Relaxed structures from a DFT study of Nb on Si's site at the C core of the Lomer edge dislocation in SiC (F-43m)

They can include metastable forms and reference structures, such as a clean host or a free molecule. Learned potentials proposed many of the starting structures, and made any amorphous part.

The defect in the dipole's cell (C280NbSi279, charge +1), relaxed in r2SCAN:
560
Lattice="15.3561 -15.482 -1.5404 15.3562 15.482 1.5401 0 0 12.3218" pbc="T T T"
Si 15.319 -13.816 0.001
C 16.97 -12.723 0
C 13.92 -12.648 0.001
Si 15.752 -9.39 0.003
Si 18.828 -9.442 0.001
Si 12.738 -9.314 0.001
Si 9.728 -9.204 0.001
C 20.431 -8.355 0.001
C 14.277 -8.263 0.001
C 17.315 -8.301 0.002
C 8.186 -8.196 0
C 11.27 -8.207 0
Si 6.648 -5.161 0
Si 9.725 -5.16 0
Si 12.733 -5.071 0
Si 15.728 -4.989 0
Si 18.814 -4.95 0.001
Si 21.952 -4.893 0.006
Si 25.112 -4.888 0.003
C 8.186 -4.177 0
C 5.177 -4.059 0.001
C 11.195 -4.059 0
C 14.162 -3.906 0
C 17.212 -3.86 0
C 20.333 -3.793 0.001
C 26.749 -3.797 0.008
C 23.524 -3.71 0.009
Si 7.038 -1.039 0.001
Si 9.337 -1.039 0
Si 4.179 -0.677 0.001
Si 12.197 -0.677 0
Si 1.13 -0.581 0.001
Si 15.247 -0.583 0
Si 18.349 -0.516 0.001
Si 28.74 -0.509 0.003
Si 21.538 -0.367 0.003
Si 25.533 -0.366 0.038
C 15.068 -14.904 1.54
Si 14.078 -11.558 1.541
Si 17.125 -11.63 1.54
C 18.76 -10.561 1.54
C 15.666 -10.486 1.54
C 12.678 -10.372 1.541
Si 8.186 -7.182 1.541
Si 11.271 -7.184 1.541
Si 14.286 -7.193 1.541
Si 17.325 -7.19 1.541
Si 20.43 -7.208 1.542
Si 23.54 -7.213 1.541
C 6.64 -6.177 1.541
C 9.733 -6.176 1.541
C 12.776 -6.118 1.541
C 15.787 -6.081 1.541
C 18.866 -6.074 1.541
C 21.982 -6.043 1.543
Si 8.187 -3.173 1.541
Si 5.251 -3.016 1.541
Si 11.123 -3.016 1.541
Si 14.039 -2.821 1.541
Si 17.092 -2.759 1.541
Si 20.249 -2.669 1.541
Si 26.838 -2.669 1.546
Si 23.53 -2.546 1.543
C 6.771 -2.048 1.541
C 9.603 -2.048 1.541
C 3.929 -1.758 1.541
C 12.444 -1.758 1.54
C 15.463 -1.67 1.541
C 18.557 -1.612 1.541
C 28.53 -1.609 1.54
C 21.768 -1.482 1.541
Si 6.235 1.435 1.541
Si 10.141 1.434 1.541
Si 3.05 1.599 1.541
Si 13.326 1.597 1.541
Si 16.415 1.661 1.541
Si 19.434 1.758 1.542
Si 27.655 1.765 1.544
Si 22.25 2.087 1.544
C 8.187 2.408 1.541
C 4.78 2.655 1.54
C 11.595 2.655 1.541
C 14.762 2.757 1.541
C 17.814 2.829 1.541
C 20.698 3.048 1.541
C 26.387 3.049 1.542
C 23.542 3.321 1.541
Si 6.621 5.943 1.541
Si 9.752 5.943 1.541
Si 12.903 6.038 1.541
Si 15.983 6.084 1.541
Si 18.991 6.164 1.541
Si 22.002 6.275 1.54
C 8.186 7.109 1.541
C 11.298 7.129 1.541
C 14.416 7.177 1.541
C 17.452 7.218 1.541
C 20.46 7.273 1.539
Si 18.997 10.41 1.541
Si 12.916 10.527 1.543
Si 16.001 10.494 1.54
C 14.515 11.625 1.539
C 17.567 11.576 1.541
C 25.32 -1.486 1.555
Si 24.833 2.091 1.553
Si 15.319 -13.816 3.079
C 16.97 -12.723 3.081
C 13.92 -12.648 3.08
Si 15.752 -9.39 3.078
Si 18.828 -9.443 3.08
Si 12.738 -9.314 3.08
Si 9.728 -9.204 3.08
C 20.43 -8.356 3.08
C 14.277 -8.263 3.08
C 17.316 -8.302 3.079
C 8.186 -8.196 3.081
C 11.27 -8.207 3.081
Si 6.648 -5.161 3.081
Si 9.725 -5.16 3.081
Si 12.733 -5.071 3.081
Si 15.729 -4.988 3.081
Si 18.817 -4.95 3.081
Si 21.959 -4.887 3.081
Si 25.119 -4.884 3.081
C 8.186 -4.176 3.081
C 5.177 -4.059 3.081
C 11.196 -4.059 3.081
C 14.163 -3.906 3.081
C 17.213 -3.86 3.081
C 20.336 -3.792 3.081
C 26.749 -3.794 3.081
C 23.539 -3.697 3.081
Si 7.037 -1.039 3.081
Si 9.337 -1.039 3.081
Si 4.178 -0.677 3.081
Si 12.197 -0.677 3.081
Si 1.128 -0.581 3.081
Si 15.248 -0.583 3.081
Si 18.351 -0.516 3.081
Si 28.738 -0.512 3.081
Si 21.544 -0.366 3.081
Si 25.543 -0.362 3.081
C 5.896 0.377 3.081
C 10.478 0.377 3.081
C 2.799 0.516 3.081
C 13.576 0.515 3.081
C 16.664 0.575 3.081
C 19.76 0.671 3.081
C 27.329 0.676 3.081
C 22.724 1.066 3.081
C 24.361 1.065 3.081
Si 8.187 3.575 3.081
Si 4.907 3.76 3.081
Si 11.467 3.76 3.081
Si 14.607 3.849 3.081
Si 17.655 3.918 3.081
Si 20.605 4.102 3.081
Si 26.481 4.107 3.081
Si 23.542 4.292 3.081
C 6.596 4.782 3.081
C 9.778 4.782 3.081
C 12.97 4.921 3.081
C 16.066 4.992 3.081
C 19.051 5.108 3.081
C 22.012 5.269 3.081
C 25.073 5.27 3.081
Si 11.296 8.275 3.081
Si 14.407 8.287 3.081
Si 17.443 8.287 3.081
Si 20.459 8.295 3.081
C 9.741 9.444 3.082
C 12.864 9.405 3.082
C 15.942 9.401 3.081
C 18.953 9.363 3.081
Si 14.639 12.725 3.081
Si 17.692 12.661 3.081
C 16.267 13.813 3.08
C 15.07 -14.901 4.622
Si 17.13 -11.627 4.619
Si 14.09 -11.547 4.611
C 18.763 -10.56 4.62
C 15.674 -10.48 4.616
C 12.68 -10.372 4.62
Si 8.187 -7.181 4.621
Si 11.272 -7.185 4.621
Si 14.286 -7.194 4.621
Si 17.324 -7.191 4.62
Si 20.43 -7.209 4.619
Si 23.54 -7.213 4.62
C 6.64 -6.177 4.621
C 9.733 -6.177 4.621
C 12.777 -6.118 4.621
C 15.787 -6.082 4.621
C 18.865 -6.075 4.62
C 21.982 -6.043 4.618
Si 8.187 -3.173 4.621
Si 5.251 -3.016 4.621
Si 11.123 -3.016 4.621
Si 14.039 -2.821 4.621
Si 17.092 -2.759 4.621
Si 20.249 -2.669 4.62
Si 26.838 -2.669 4.615
Si 23.53 -2.546 4.618
C 6.771 -2.048 4.621
C 9.603 -2.048 4.621
C 3.929 -1.758 4.621
C 12.445 -1.758 4.621
C 15.463 -1.67 4.621
C 18.557 -1.612 4.621
C 28.53 -1.609 4.621
C 21.767 -1.482 4.62
C 25.32 -1.486 4.606
Si 6.235 1.435 4.621
Si 10.141 1.434 4.621
Si 3.05 1.599 4.621
Si 13.326 1.597 4.621
Si 16.415 1.661 4.621
Si 19.434 1.758 4.62
Si 27.655 1.766 4.617
Si 22.25 2.087 4.617
Si 24.833 2.091 4.609
C 8.187 2.408 4.621
C 4.78 2.655 4.621
C 11.595 2.655 4.621
C 14.762 2.757 4.621
C 17.814 2.829 4.621
C 20.699 3.048 4.62
C 26.387 3.05 4.62
C 23.542 3.321 4.62
Si 6.621 5.942 4.621
Si 9.752 5.942 4.621
Si 12.903 6.038 4.621
Si 15.983 6.084 4.621
Si 18.991 6.165 4.62
Si 22.002 6.275 4.622
C 8.186 7.108 4.621
C 11.298 7.128 4.621
C 14.417 7.177 4.621
C 17.452 7.219 4.621
C 20.46 7.273 4.622
Si 18.997 10.41 4.621
Si 12.914 10.531 4.621
Si 16.001 10.494 4.621
C 14.516 11.623 4.621
C 17.566 11.576 4.621
C 13.949 -12.624 6.148
Si 25.533 -0.366 6.123
C 24.351 1.059 6.146
Si 15.338 -13.807 6.156
C 16.981 -12.719 6.16
Si 15.753 -9.391 6.159
Si 18.829 -9.442 6.16
Si 12.739 -9.316 6.161
Si 9.729 -9.204 6.161
C 20.431 -8.355 6.161
C 14.277 -8.264 6.161
C 17.316 -8.302 6.16
C 8.187 -8.196 6.162
C 11.27 -8.208 6.162
Si 6.649 -5.161 6.161
Si 9.725 -5.16 6.161
Si 12.733 -5.071 6.161
Si 15.728 -4.989 6.161
Si 18.814 -4.95 6.161
Si 21.952 -4.893 6.156
Si 25.112 -4.888 6.159
C 8.187 -4.176 6.161
C 5.177 -4.059 6.161
C 11.196 -4.059 6.161
C 14.163 -3.906 6.161
C 17.212 -3.861 6.161
C 20.333 -3.793 6.16
C 26.749 -3.797 6.154
C 23.524 -3.711 6.152
Si 7.038 -1.039 6.161
Si 9.337 -1.039 6.161
Si 4.179 -0.677 6.161
Si 12.197 -0.677 6.161
Si 1.13 -0.581 6.161
Si 15.247 -0.583 6.161
Si 18.349 -0.516 6.161
Si 28.74 -0.509 6.158
Si 21.538 -0.366 6.158
C 5.897 0.377 6.161
C 10.478 0.377 6.161
C 2.8 0.516 6.162
C 13.576 0.515 6.161
C 16.663 0.576 6.161
C 19.758 0.672 6.161
C 27.332 0.681 6.165
C 22.72 1.066 6.16
Si 8.188 3.575 6.161
Si 4.91 3.761 6.161
Si 11.467 3.76 6.161
Si 14.606 3.849 6.161
Si 17.654 3.918 6.16
Si 20.602 4.104 6.157
Si 26.481 4.107 6.156
Si 23.546 4.289 6.158
C 6.597 4.782 6.161
C 9.778 4.782 6.161
C 12.97 4.921 6.161
C 16.065 4.992 6.161
C 19.05 5.11 6.16
C 22.014 5.264 6.164
C 25.074 5.269 6.162
Si 11.296 8.275 6.161
Si 14.407 8.287 6.161
Si 17.443 8.287 6.161
Si 20.458 8.296 6.162
C 9.741 9.444 6.16
C 12.864 9.405 6.16
C 15.942 9.401 6.162
C 18.953 9.363 6.162
Si 14.639 12.725 6.161
Si 17.692 12.661 6.161
C 16.267 13.814 6.162
C 25.252 -1.551 7.616
C 15.111 -14.893 7.701
Si 17.133 -11.626 7.701
Si 14.091 -11.548 7.701
C 18.764 -10.559 7.701
C 15.674 -10.481 7.701
C 12.679 -10.376 7.701
Si 8.187 -7.181 7.702
Si 11.272 -7.184 7.701
Si 14.287 -7.194 7.701
Si 17.324 -7.192 7.701
Si 20.43 -7.208 7.701
Si 23.539 -7.213 7.701
C 6.64 -6.176 7.702
C 9.733 -6.176 7.701
C 12.777 -6.118 7.701
C 15.786 -6.082 7.701
C 18.865 -6.075 7.701
C 21.982 -6.04 7.7
Si 8.187 -3.173 7.701
Si 5.251 -3.016 7.701
Si 11.123 -3.016 7.701
Si 14.038 -2.822 7.701
Si 17.089 -2.76 7.701
Si 20.241 -2.671 7.7
Si 26.844 -2.69 7.692
Si 23.497 -2.568 7.686
C 6.771 -2.048 7.701
C 9.603 -2.048 7.701
C 3.93 -1.758 7.702
C 12.444 -1.758 7.701
C 15.461 -1.67 7.701
C 18.553 -1.612 7.701
C 28.528 -1.598 7.707
C 21.759 -1.481 7.7
Si 6.239 1.435 7.701
Si 10.141 1.434 7.701
Si 3.059 1.601 7.701
Si 13.325 1.597 7.701
Si 16.412 1.662 7.701
Si 19.429 1.759 7.699
Si 27.707 1.807 7.681
Si 22.236 2.098 7.687
Si 24.842 2.082 7.656
C 8.188 2.408 7.701
C 4.784 2.656 7.701
C 11.595 2.655 7.702
C 14.761 2.757 7.701
C 17.811 2.829 7.701
C 26.391 3.045 7.701
C 20.691 3.053 7.697
C 23.55 3.309 7.706
Si 6.621 5.943 7.701
Si 9.752 5.943 7.701
Si 12.903 6.038 7.702
Si 15.983 6.084 7.701
Si 18.991 6.164 7.701
Si 22.002 6.275 7.702
C 8.186 7.109 7.701
C 11.298 7.129 7.702
C 14.417 7.177 7.702
C 17.453 7.218 7.702
C 20.461 7.273 7.702
Si 18.997 10.41 7.701
Si 12.916 10.527 7.699
Si 16.001 10.494 7.702
C 14.515 11.625 7.703
C 17.567 11.576 7.701
Si 15.338 -13.807 9.246
C 16.981 -12.719 9.243
Si 15.753 -9.391 9.243
Si 18.829 -9.442 9.242
Si 12.739 -9.316 9.242
Si 9.729 -9.204 9.241
C 20.431 -8.354 9.242
C 14.277 -8.264 9.242
C 17.316 -8.302 9.242
C 8.187 -8.196 9.241
C 11.27 -8.208 9.241
Si 6.649 -5.161 9.242
Si 9.725 -5.16 9.242
Si 12.733 -5.071 9.242
Si 15.728 -4.989 9.242
Si 18.813 -4.951 9.242
Si 21.952 -4.891 9.242
Si 25.11 -4.888 9.242
C 8.187 -4.176 9.242
C 5.177 -4.059 9.242
C 11.196 -4.059 9.242
C 14.162 -3.906 9.242
C 17.211 -3.861 9.242
C 20.332 -3.793 9.242
C 26.744 -3.794 9.241
C 23.528 -3.7 9.242
Si 7.04 -1.04 9.242
Si 9.338 -1.04 9.242
Si 4.188 -0.677 9.242
Si 12.196 -0.677 9.242
Si 1.154 -0.58 9.242
Si 15.244 -0.583 9.242
Si 18.34 -0.517 9.242
Si 28.803 -0.49 9.241
Si 21.507 -0.369 9.242
Nb 25.658 -0.344 9.241
C 5.902 0.378 9.242
C 10.478 0.377 9.242
C 2.813 0.518 9.242
C 13.575 0.515 9.242
C 16.659 0.576 9.242
C 19.747 0.671 9.242
C 27.494 0.791 9.241
C 24.215 1.016 9.242
C 22.659 1.096 9.242
Si 8.188 3.576 9.242
Si 4.911 3.762 9.242
Si 11.467 3.76 9.242
Si 14.606 3.849 9.242
Si 17.654 3.918 9.242
Si 20.603 4.103 9.242
Si 26.48 4.104 9.241
Si 23.547 4.287 9.242
C 6.598 4.783 9.242
C 9.778 4.782 9.242
C 12.97 4.921 9.242
C 16.065 4.992 9.242
C 19.051 5.108 9.242
C 22.015 5.263 9.242
C 25.074 5.267 9.242
Si 11.295 8.275 9.242
Si 14.407 8.287 9.242
Si 17.443 8.286 9.242
Si 20.458 8.296 9.242
C 9.739 9.445 9.241
C 12.863 9.406 9.241
C 15.942 9.401 9.242
C 18.953 9.363 9.242
Si 14.64 12.725 9.243
Si 17.693 12.66 9.241
C 16.269 13.815 9.243
C 13.949 -12.624 9.255
C 15.071 -14.901 10.78
Si 17.13 -11.627 10.784
Si 14.09 -11.547 10.792
C 18.763 -10.559 10.783
C 15.674 -10.48 10.786
C 12.68 -10.372 10.783
Si 8.186 -7.181 10.782
Si 11.272 -7.185 10.782
Si 14.286 -7.194 10.782
Si 17.324 -7.191 10.783
Si 20.43 -7.208 10.782
Si 23.539 -7.213 10.782
C 6.64 -6.177 10.782
C 9.733 -6.176 10.782
C 12.777 -6.118 10.782
C 15.786 -6.082 10.782
C 18.865 -6.075 10.782
C 21.982 -6.04 10.783
Si 8.187 -3.174 10.782
Si 5.251 -3.016 10.782
Si 11.123 -3.016 10.782
Si 14.038 -2.822 10.782
Si 17.089 -2.76 10.782
Si 20.241 -2.671 10.783
Si 26.844 -2.69 10.791
Si 23.497 -2.568 10.797
C 6.771 -2.048 10.782
C 9.603 -2.048 10.782
C 3.93 -1.758 10.782
C 12.444 -1.758 10.782
C 15.461 -1.67 10.782
C 18.553 -1.612 10.782
C 28.528 -1.598 10.776
C 21.759 -1.481 10.783
Si 6.239 1.435 10.782
Si 10.141 1.434 10.782
Si 3.059 1.601 10.783
Si 13.325 1.597 10.782
Si 16.412 1.662 10.782
Si 19.429 1.759 10.784
Si 27.707 1.807 10.802
Si 22.236 2.097 10.797
Si 24.842 2.082 10.826
C 8.188 2.408 10.782
C 4.784 2.656 10.782
C 11.595 2.655 10.782
C 14.761 2.757 10.782
C 17.811 2.829 10.782
C 26.391 3.045 10.782
C 20.691 3.053 10.786
C 23.55 3.309 10.777
Si 6.621 5.943 10.782
Si 9.752 5.943 10.782
Si 12.903 6.038 10.782
Si 15.983 6.084 10.782
Si 18.991 6.164 10.782
Si 22.002 6.275 10.781
C 8.186 7.109 10.782
C 11.298 7.129 10.782
C 14.416 7.177 10.782
C 17.453 7.218 10.782
C 20.461 7.273 10.781
Si 18.997 10.41 10.782
Si 12.915 10.527 10.782
Si 16.001 10.493 10.782
C 14.515 11.624 10.782
C 17.566 11.576 10.782
C 25.252 -1.551 10.867
C 5.897 0.377 12.322
C 10.478 0.377 12.322
C 2.8 0.516 12.322
C 13.576 0.515 12.322
C 16.663 0.576 12.322
C 19.758 0.672 12.322
C 27.332 0.681 12.318
C 22.72 1.066 12.323
C 24.351 1.059 12.337
Si 8.188 3.576 12.323
Si 4.91 3.761 12.323
Si 11.467 3.76 12.322
Si 14.606 3.849 12.322
Si 17.654 3.918 12.323
Si 20.602 4.104 12.326
Si 26.481 4.107 12.327
Si 23.546 4.289 12.325
C 6.597 4.783 12.323
C 9.778 4.782 12.322
C 12.97 4.921 12.322
C 16.065 4.992 12.322
C 19.05 5.11 12.323
C 22.014 5.264 12.319
C 25.074 5.269 12.321
Si 11.295 8.275 12.322
Si 14.407 8.287 12.322
Si 17.443 8.286 12.322
Si 20.458 8.296 12.322
C 9.739 9.445 12.323
C 12.863 9.406 12.323
C 15.942 9.401 12.322
C 18.953 9.363 12.322
Si 14.64 12.725 12.321
Si 17.693 12.66 12.323
C 16.27 13.815 12.321
